DFT results

Bi2In2As3Br3, sheet
functional: LDA
remark: doubtful
ionization potential: 5.78 eV

SnPtS4 (space group P2/m), 2D slab, 2-layer slab
functional: PBE+D3(BJ)
ionization potential: 6.10 eV

PdPtSe2S2 (space group P-1), sheet, 2 layers
functional: rev-vdW-DF2
ionization potential: 5.41 eV

(11-20)-oriented CuPt-ordered GaAlAs2 surface, 10.1 Å thick film
functional: revPBE+D3(BJ)
ionization potential: 5.07 eV

BN, Si substituting for B in a sheet, 11.1% Si
functional: LDA
ionization potential: 4.63 eV

(10-10)-oriented wurtzite gallium antimonide surface (space group P63mc), 7.6 Å thick film
functional: PBE
ionization potential: 4.59 eV
lab value: GaSb (F-43m): ionisation energy = 4.71 eV (photothreshold)

CdI2-type tin diselenide, 2D slab, 3-layer slab
functional: PBE+D3
ionization potential: 5.91 eV

BaS (barium sulfide) (space group P63/mmc), (11-20) surface, 8.7 Å thick film
functional: PBE
ionization potential: 4.10 eV
lab value: BaS (cubic, Fm-3m): ionisation energy = 4.9 eV (298 K, photoelectric threshold)

Zn2SSe (space group P3m1), (11-20) surface, 7.8 Å film
functional: HSE06@PBE
ionization potential: 6.71 eV

(010)-oriented NaCdSb surface (space group Pnma), 4.7 Å thick film
functional: PBEsol
ionization potential: 3.85 eV

MgSiO3 (space group C2/m), (100) surface, 18.8 Å film
functional: PBE
ionization potential: 7.71 eV

(100)-oriented β-gallium(III) oxide surface (space group C2/m), 11.9 Å thick film
functional: WC
ionization potential: 7.25 eV